First-principles data

Crystal	Symmetry	System	Method	Remark	Result	lab value
CaMgW2O8	P21/c	-	an estimate of Ce³⁺'s light (r2SCAN+U ΔSCF and a learned potential's force constants, scaled to measurement)	-	estimated energy of Ce³⁺'s 5d-4f emission 2.79 eV	-
Zr₄N₅	#11	-	r²SCAN	-	density 6.37 g/cm³; energy above competing phases 36 meV/atom; cohesive energy 7.00 eV/atom; states at Fermi level 0.11 per eV per atom	-
Rb3Ho2I9	P63/m	-	DD-RSH-CAM	4f levels left out	theoretical band gap by DD-RSH-CAM 5.69 eV	-
LiTaS2	R3m	interstitial H	the study of a defect (r2SCAN, against HSE06's band edges)	-	defect's formation energy in mid-gap, under the growth that favours it 1.65 eV	-
Sc₂TiTa₂N₅	#166	-	r²SCAN	-	density 8.97 g/cm³; energy above competing phases 79 meV/atom; cohesive energy 7.06 eV/atom; states at Fermi level 0.17 per eV per atom	-
TlLa₂BiO₇	#74	-	r²SCAN	-	volume 15.2 Å³ per atom	-
ordered Cd₀.₅Zn₀.₅F₂	#88	-	r²SCAN	-	volume 12.4 Å³ per atom	-
Ba₂BiO₄	#139	-	r²SCAN	-	theoretical band gap 0.00 eV	-
KCuZrS₃	#63	-	r2SCAN+rVV10	-	bulk modulus 47 GPa	-
InSiO₂(AsO₄)	#5	-	HSE06	-	theoretical band gap 4.78 eV	-
NaCl-type GaN	-	-	HSE06	-	energy of formation -0.08 eV per atom	GaN (P63mc): formation enthalpy = -160 kJ/mol
ordered Sc₀.₅In₀.₅N	#166	-	HSE06	-	theoretical band gap 3.06 eV	-
TbCrSi	#189	-	r²SCAN	-	bulk modulus 89 GPa	-
La₇Ni₈ZrO₃₂	#1	-	a learned potential, on a structure that the potential relaxed and DFT didn't	-	volume by a learned potential, on a structure that it relaxed and DFT didn't 12.30 Å³ per atom; formation energy by a learned potential, on a structure that it relaxed and DFT didn't -1.910 eV per atom; energy above rivals by a learned potential, on a structure that it relaxed and DFT didn't 222 meV per atom	-
Cu₅O₃	#164	-	r²SCAN	-	bulk modulus 65 GPa	-
VW₁₁Pb	#139	-	r²SCAN	-	energy of formation 0.07 eV per atom	-